Calculated properties

According to r2SCAN+rVV10, GaAgP$_2$Se$_6$ [No. 163] has an electrons per atom (filled shells, Se 4p) of 4.4 and a band centre from the valence band top (filled shells, Se 4p) of -2.92 eV.